Calculated properties

crystal	space group	case	theory	remark	orbital contribution to the transverse MR ratio (3-axis avg., B·λ = 100 T·nm) [%]	orbital contribution to the transverse MR ratio (3-axis avg., B·λ = 1000 T·nm) [%]	orbital LMR at B × MFP = 100 T nm (mean of three axes) [%]	orbital LMR at B × MFP = 1000 T nm (mean of three axes) [%]
Ca5Au2	C2/c	r²SCAN geometry, b < c < a setting	r²SCAN + Boltzmann transport with a constant mean free path	not checked against measurements	4.7	93	3.0	48
alpha-WB	I41/amd	r2SCAN structure	r²SCAN + SOC + Boltzmann transport with a constant mean free path	not checked against measurements	0.84	33	0.54	17
HfCuSi2	P4/nmm	r2SCAN-relaxed structure	HSE06 + Boltzmann transport with a constant mean free path	not checked against measurements	2.1	51	1.2	19
CuS2	Pa-3	r2SCAN-relaxed structure	HSE06 + Boltzmann transport with a constant mean free path	not checked against measurements	0.62	18	0.18	2.7
CaAu4Cd2	I4/mmm	r2SCAN-relaxed structure	PBEsol + Boltzmann transport with a constant mean free path	not checked against measurements	3.8	66	2.4	27
PtBi2	Pbca	r2SCAN structure, axes a < b < c	LAK + Boltzmann transport with a constant mean free path	not checked against measurements; without dispersion, so weakly bound layers or chains may lie too far apart	4.3	110	1.7	24
Y6Pt13Al4	Im-3m	r2SCAN-relaxed structure	LAK + Boltzmann transport with a constant mean free path	not checked against measurements	3.4	65	2.0	29
B2 ScAg	-	r2SCAN-relaxed structure	r²SCAN + SOC + Boltzmann transport with a constant mean free path	not checked against measurements	0.86	20	0.24	5.4